DFT results

With HSE06, we obtain for IrHfBiO₆ (P3̄1c) a computed band gap of 0.75 eV. With r2SCAN, we obtain for Al8Ge (I4/mmm) a computed band gap of 0.00 eV. Calculations on NpY₆O₁₂ (R3̄) with HSE06 yield a computed band gap of 3.91 eV. Calculations on C₂₈H₁₆Cd₂N₄O₈ (P1̄) with HSE06 yield a computed band gap of 3.48 eV. With HSE06, we obtain for NaBePO4 (I-4) a computed band gap of 7.79 eV. Calculations on Cr₃PdS₆ (R3̄) with r2SCAN yield a computed band gap of 0.00 eV. Calculations on Rb₂CmO₃ (C2/m) with HSE06 yield a computed band gap of 0.52 eV. Calculations on PaSr₂Tl₃Se₆ (C2/m) with HSE06 yield a computed band gap of 2.17 eV. With HSE06, we obtain for VRbCs₂Cl₆ (Fm3̄m) a computed band gap of 3.06 eV. Calculations on K2PtBr6 (C2/m) with HSE06 yield a computed band gap of 2.20 eV. With HSE06, we obtain for SrSbSe₃ (P2₁2₁2₁) a computed band gap of 0.91 eV. With r2SCAN, we obtain for Ta3W2 (I4/mmm) a computed band gap of 0.00 eV. With HSE06, we obtain for Ba₃AsS (P2₁/m) a computed band gap of 0.00 eV. With HSE06, we obtain for EuO2 (C2/m) a computed band gap of 3.33 eV. Calculations on Ba2LaNb5O15 (P4/mbm) with HSE06 yield a computed band gap of 0.00 eV. With HSE06, we obtain for FeTlFr₂O₄ (I4̄) a computed band gap of 2.58 eV.